Calculated properties

amorphous In-Ga-Zn-O (In:Ga:Zn = 10:1:1), In atom (bonded to 5 O; 2.84 Å from the defect) at interstitial H (charge +1; as a hydroxyl; nearest metals Zn at 2.5 Å, In at 2.7 Å, In at 2.8 Å, In at 2.8 Å and In at 3.4 Å)
functional: r2SCAN meta-GGA
remark: not checked against measurements; a learned potential made the glass; without the cell's charged background, about 0.2 eV higher per unit of positive charge; with the core hole its sign may differ
In 1s binding energy shift without final-state effects, relative to the In average in the defect-free film: -0.01 eV
change in the atom's initial-state In 1s binding energy on introducing the defect: -0.06 eV

wurtzite GaN with Li on 2.08% of the cation sites and Hf on 4.17% of the cation sites, stress-free, one quasi-random Ga45Hf2LiN48 cell, lowest unconstrained path found for polarization reversal in 48 formula units
functional: HSE06 on r2SCAN+rVV10 geometries
calculated E_g (at the transition state): 2.81 eV

dimerized Si(100) (2×1) with a single F chemisorbed on every dimer atom, one impact of a neutral 25 eV F atom, normal incidence, impact parameter 1.31 Å to Si (2.5 Å below the top) and 0.63 Å to another Si (3.9 Å below the top), slab at 0 K, depths below the host's highest atom, negative above it
functional: r2SCAN molecular dynamics
remark: the slab is thin for this impact; one trajectory, not a mean
projectile depth after 23.9 fs: 0.30 Å
projectile depth after 27.7 fs: 0.93 Å
projectile depth after 41.4 fs: 2.94 Å
projectile depth after 58.6 fs: 2.86 Å
projectile depth after 213.6 fs: 3.59 Å
projectile depth after 344.8 fs: 2.29 Å

a-In-Zn-O (cation ratio In:Zn = 5:1), Zn atom (neighbours O at 1.96, 1.96, 1.96 and 2.03 Å; nearest metal In at 3.07 Å; 2.4 Å from the defect) at interstitial H (charge +1; as a hydroxyl; nearest metals Zn at 2.4 Å, In at 2.6 Å, In at 2.7 Å, In at 2.8 Å and Zn at 2.8 Å)
functional: HSE06 ΔSCF on r2SCAN geometries
remark: not checked against measurements; a learned potential made the glass; without the cell's charged background, about 0.2 eV higher per unit of positive charge
ΔE_B(Zn 2p) with respect to the pristine-film Zn average: 0.27 eV

gaseous ReOF2, name: difluorooxorhenium
functional: binary-encounter-Bethe (BEB) theory on G0W0 levels//ωB97X-D3(BJ)
remark: not checked against measurements
total electron ionization cross section at 70 eV: 8.39 Å²
total electron ionization cross section at 100 eV: 8.66 Å²
total electron ionization cross section at 200 eV: 7.59 Å²
total electron ionization cross section at 500 eV: 4.86 Å²
total electron ionization cross section at 1000 eV: 3.05 Å²

adsorbate-free W (110) facet, Si atom (in SiH; bonded to H, and to 3 W of the surface) of the adsorbed product of the step SiH3(NiPr2) → SiH3* + NiPr2*, adsorbate coverage of 0.88 per nm²
functional: r2SCAN ΔSCF on r2SCAN+rVV10 geometries
remark: its lab check passed, but had no case like this; the product may have lower forms
Si 2p3/2 core-level binding energy relative to E_F (calibrated against one experimental peak): 99.73 eV

SiF3-OB(OH)2 + H3O⁺ acid hydrolysis reaction in water (Si-O cleavage, borosilicate glass cluster model), explicit solvation by 3 further H2O, 1 mol dm⁻³ etchant, by an associative mechanism
functional: LC-ωPBE-D3(BJ)/SMD//B3LYP-D4
remark: this method missed its lab check; probably too high, as the hydronium must stay beside the bond
relative Gibbs energy of the pre-reactive complex (25 °C, separated reactants as zero): 44.7 kJ/mol
Gibbs free energy change from the isolated reactants to the second transition state (hydrogen transfer) at 25 °C: 57.0 kJ/mol
Gibbs energy ΔG of transition state 3 (hydrogen transfer step) with respect to infinitely separated reactants at 25 °C: 57.5 kJ/mol

beta-Ga2O3, complex formed by Fe on the Ga site and S on the O site (Fe(Ga)–S(O)), ground-state structure at each charge state q
functional: HSE06 hybrid DFT
remark: not checked against measurements
V_rel (q = -1, E_F = VBM): 15.3 Å3
relaxation volume (charge state -1, electron reservoir at the CBM): 7.9 Å3

regular Al-O bond in the near-interface region of Al2O3 on the (110) surface of In0.5Ga0.5As, 1.8 Å into the amorphous Al2O3 from interface 1, the upper (110) face of In0.5Ga0.5As against Al2O3, total charge 0, reaction: Al-O + H2 → Al-H + H-O
functional: HSE06 hybrid DFT
remark: one path at one site in one model; may include a change elsewhere in the stack; not checked against measurements
IS energy referenced to the separated reactants, neutral site and gas-phase H2: 0.37 eV
transition-state energy relative to the isolated neutral site and gas-phase H2: 1.08 eV
formation energy of the final state from the neutral site and gas-phase H2: 0.96 eV

monoclinic ZrO2, Mo on the Zr site (Mo(Zr)), charge 0, spin 1, about C1 symmetry, nucleus: Zr with 7 O at 2.06 to 2.26 Å, 3.45 Å from the atom with the most spin
functional: PBEsol on HSE06 geometries
remark: hardly checked against measurements for such a metal; the isotropic part lacks core polarization
anisotropic component (A∥ − A_iso)/2 of the ⁹¹Zr hyperfine tensor: -0.42 MHz

α-Al2O3, complex formed by Hf on the Al site and Y on the Al site (Hf(Al)–Y(Al)), charge -1, atom: Hf with 6 O at 1.96 to 2.29 Å, part of the defect
functional: r2SCAN meta-GGA
ground-state Bader charge of Hf: 1.70 e

rutile SnO2 [P4_2/mnm], Ir on the Sn site (Ir(Sn)), total spin moment of 2 μB in the +1 charge state and 1 μB in the 0 charge state
functional: HSE06 hybrid DFT
remark: such values missed their lab check
structural relaxation energy of the q = +1 state from the atomic positions of the q = 0 state: 0.68 eV
Huang–Rhys factor for lattice relaxation after the charge-state change 0 → +1, evaluated in charge state +1: 12
energy of the effective phonon mode at charge +1, 1D configuration coordinate for the +1/0 transition: 50 meV
structural relaxation energy of the q = 0 state from the atomic positions of the q = +1 state: 0.68 eV
Huang–Rhys factor for lattice relaxation after the charge-state change +1 → 0, evaluated in charge state 0: 12
energy of the effective phonon mode at charge 0, 1D configuration coordinate for the +1/0 transition: 50 meV